Calculated properties

formula & system & theory & remark & result \\
\hline
the aqueous equilibrium [CeF2(H2O)7]²⁺ + F⁻ ⇌ [CeF3(H2O)5]⁺ + 2 H2O & - & ωB97M-V/C-PCM//B3LYP-D4 with no outer waters & the same calculation in ωB97M-V/SMD missed its lab check & log₁₀ K$_{bind}$ (25 °C) 29.4 \\
α-cristobalite SiO$_{2}$(101) slab bearing 4.9 single silanols (≡Si-OH) per square nanometer of surface & band of the symmetric C-H stretch of CH3 bonded to Ga (2 modes per cell) at the reacting site after the step Hf-O-H* + GaMe3 → Hf-O-GaMe2* + CH4 (earlier: HfCl4 binds at O-H and loses Cl as HCl, then H2O replaces the grafted group's Cl with OH, releasing HCl (three times)), 1.6 nm² cell & rev-vdW-DF2 & such values missed their lab check in r2SCAN+rVV10; the product may have lower forms & ω$_{harm}$ (intensity-weighted mean) 2945 cm^-1 \\
substitutional Se on the site of a threefold N with two Si and one Al neighbours, near the Si$_{3}$N$_{4}$/polar Al$_{0.25}$Ga$_{0.75}$N interface & 1.1 Å into the amorphous Si3N4 from interface 1, the metal face, (0001), of Al0.25Ga0.75N against Si3N4 & TASK & one site in one model; shallow levels aren't counted; the defect moves or rebonds away from this site; the carrier is trapped on other atoms nearby & charge state with minimum formation energy at the Al$_{0.25}$Ga$_{0.75}$N VBM 2 e; stable charge state for the Fermi level at the Al$_{0.25}$Ga$_{0.75}$N conduction band minimum 0.00 e \\
HfF$_{4}$(100) & top Hf atom (originally bonded to 6 F) carrying 4 OH (the surface has 4 F fewer), 1.52 nm² cell & r²SCAN+rVV10 & - & QTAIM charge of the Hf atom 2.80 e; combined Bader charge of the ligands -2.56 e; Hf atom outward displacement 0.08 Å; shortest surface bond of the Hf atom 2.10 Å; number of unbroken bonds between the Hf atom and the surface 2 \\
CHOH(ads) → CH(ads) + OH(ads) on Al-terminated ZrAl3-type ZrAl$_{3}$(110) & - & rev-vdW-DF2 & not checked against measurements & surface reaction energy ΔE, each adsorbate in its own cell -2.23 eV \\
a-InGaZnO (In:Ga:Zn = 2:3:1) & O atom (bonded to 3 Ga at 1.86 to 1.89 Å), defect-free, quenched sample 5 & LAK on r²SCAN geometries & such values missed their lab check; a learned potential made the glass & NQCC C_Q for ¹⁷O 4.14 MHz \\
I-modified H-Si(111) (originally one H on each top Si, 0.9 I/nm² in place of H) & recoil ejection of SiI from the surface, kick along the outward normal to the group SiI as a whole, which has 3 Si-Si bonds to the surface and whose Si lies 2.49 Å below the highest atom, 1.15 nm² cell at 0 K, one trajectory after a recoil of 30.81 eV & r²SCAN molecular dynamics & - & SiI center-of-mass kinetic energy along the surface normal at 63.31 fs 21.15 eV; SiI center-of-mass kinetic energy along the surface normal at 73 fs 20.53 eV \\
a-InGaZnO (In:Ga:Zn = 4:1:1) & O atom (bonded to 1 In, 1 Ga and 2 Zn; 3.69 Å from the defect) at interstitial H (charge -1; as H on metal; nearest metals Zn at 1.8 Å, In at 1.8 Å, Zn at 3.2 Å, Ga at 3.4 Å and Ga at 3.7 Å) & r²SCAN & not checked against measurements; a learned potential made the glass; usually not the lowest form at this charge; includes a lasting rearrangement of the glass; without the cell's charged background, about 0.2 eV higher per unit of positive charge; with the core hole its sign may differ & initial-state contribution to the O 1s binding energy shift from the average over O atoms in the defect-free film 0.29 eV; initial-state chemical shift of the O 1s XPS binding energy from the same atom's defect-free value 0.02 eV \\
reaction MoH2(Cp)* → MoH2* + (Cp)* on Si-terminated Mo5Si3(110) & - & r²SCAN+rVV10//rev-vdW-DF2 & the same calculation in rev-vdW-DF2 missed its lab check; the saddle has no imaginary mode on a rigid slab; the barrier may be far too high, as the path may not begin at the reactant's lowest pose & E$_{a}$ from the adsorbed reactant 2.61 eV \\
the gas-phase reaction BMe2(OAc) → BMe2 + OAc & - & CCSD(T)//PBE0-D3(BJ) & not checked against measurements; the program warned about an electronic state & BDE_298 563.3 kJ/mol \\
an N vacancy near the interface of Al2O3 on Al0.25Ga0.75N(0001) & 3.5 Å into the Al0.25Ga0.75N from interface 2, the N face, (000-1), of Al0.25Ga0.75N against Al2O3, at a site bonded to 4 Ga & TASK & one site in one model; the same calculation in HSE06 missed its lab check & effective correlation energy U_eff at charge state +1 2.61 eV; effective correlation energy U_eff at charge state 0 -0.03 eV \\
Si–N bond cleavage by aqueous H$_{2}$PO$_{4}$⁻ in the silicon nitride cluster model Si(OH)$_{2}$F-NHSiH$_{3}$ & 3 further explicit waters, etchant at 1 mol/L, associative path & LC-ωPBE-D3(BJ)/SMD//B3LYP-D4 & this method missed its lab check; the change with temperature is unreliable; ωB97M-V's Si-N barriers are far below those from measured etch rates & log10 k (Eyring, per bond, k in s⁻¹, 80 °C, 1 M etchant) 6.8; log10 k (Eyring, per bond, k in s⁻¹, 160 °C, 1 M etchant) 5.9 \\